[TPSS] CrNiP (P-62m) (remark: doubtful: it includes the strain energy of another functional's geometry): energy of formation = -0.50 eV per atom
[HSE06] BiAlO2S (P4mm) (remark: without LO-TO splitting): top optical phonon = 577 cm⁻¹